Simulation summary

formula	space group	theory	result
Pd7CuP2	I4/mmm	PET-MAD-S 1.6 (machine-learned potential)	Voigt–Reuss–Hill shear modulus 52.62 GPa; Hill-averaged Young's modulus 141.0 GPa; stiffness matrix element C11 210.0 GPa; stiffness matrix element C12 115.5 GPa; stiffness matrix element C13 113.8 GPa; stiffness matrix element C33 214.8 GPa
monoclinic FeCo6Ni2	C2/m	MACE-MPA-0 (machine-learned potential)	Voigt–Reuss–Hill shear modulus 92.09 GPa; Hill-averaged Young's modulus 237.0 GPa; max. Γ phonon freq. (computed cell) 241.0 cm⁻¹; Poisson's ratio (Hill) 0.287; aggregate compressional wave velocity VP 5.921 km s⁻¹; isotropic aggregate VS 3.237 km s⁻¹